Computed values

Task: estimate the r²SCAN+rVV10 result for the reaction Si-H + HBr → Si-Br + H2 of one molecule with one Si-H bond in hydrogenated amorphous silicon nitride (SiN:H) with 20% H (modelled as Si44N62H26) (at one 1.47 Å bond picked as typical, with the attacked Si bonded to 1 H and 3 N, and the leaving H to 1 Si, at the transition state) (remark: the glass is a bond-switching model; the highest of 2 saddles).
Answer: distance of the departing hydrogen atom from the attacked silicon atom 2.22 Å, Si(attacked)–Br(molecule) distance 3.03 Å, Br(molecule)–H(transferred) distance 2.72 Å and distance of the transferred hydrogen atom from the leaving hydrogen atom 0.78 Å

Task: estimate the r²SCAN+rVV10 result for the reaction Si-H + H2O → Si-OH + H2 of one molecule with one Si-H bond in hydrogenated a-SiC containing 42 atom % H (Si₄₀C₄₄H₆₀ supercell) (at one 1.49 Å bond picked for a low transition state, with the attacked Si bonded to H at 1.49, C at 1.85, C at 1.93 and C at 1.97 Å, and the leaving H to 1 Si, with the molecule beside it, before it reacts) (remark: the glass is a bond-switching model).
Answer: distance of the departing hydrogen atom from the attacked silicon atom 1.50 Å, Si(attacked)–O(molecule) distance 3.19 Å, O(molecule)–H(transferred) distance 0.97 Å and distance of the transferred hydrogen atom from the leaving hydrogen atom 3.00 Å